Computed values

crystal	system	functional	remark	result
Ge–H bond cleavage by H2O in the GeH(SiH3)(OH)–H cluster model of SiGe in aqueous solution	adduct-free direct route in pure H₂O, 3 explicit waters in addition to the reactants	PBE0-D3(BJ)/SMD//B3LYP-D4	this method missed its lab check; ωB97M-V's barriers for Ge and SiGe are far above those from measured etch rates	ΔG‡ at 25 °C (maximum rise in G from the reactants or any prior minimum) 148.3 kJ/mol; log10(k_Eyring/s⁻¹) per bond at 25 °C in pure water -13.2
Ge–Si bond cleavage in GeH(GeH3)(SiH3)-SiH3 (a cluster model of SiGe) by F⁻ in aqueous solution	plus 3 explicit H2O, etchant conc. 1 M, proceeding directly with no adduct on a path other than the lowest found	r²SCAN-D4/SMD//B3LYP-D4	this method missed its lab check; rough, as a constrained structure stands in for a saddle; ωB97M-V's barriers for Ge and SiGe are far above those from measured etch rates	ΔG‡ at 25 °C (maximum rise in G from the reactants or any prior minimum) 175.3 kJ/mol